Simulation summary

- Ti₃B₂ (#127), neutral boron vacancy (V_B), 30 atoms per supercell: DFT-PBEsol average DOS within approximately ±0.4 eV of the Fermi level 1.011 states/eV per atom
- Ca2AuAsO6 (C2/m): AM05 (remark: doubtful: it includes the strain energy of another functional's geometry) formation energy per atom -1.69 eV/atom
- PbCd3S4 (Pm), neutral Pb vacancy, 32-atom cell, from the pure elements: MS-PBEl (remark: doubtful: it includes the strain energy of another functional's geometry) formation enthalpy 1.41 eV
- Fe₃As(0001) surface (#194), 4.2 Å thick: DFT (r2SCAN) average DOS within approximately ±0.2 eV of the Fermi level 1.040 states/eV per atom, spin polarization P close to the Fermi level -68.45 %, highest spin magnetic moment among all atomic sites 3.018 μB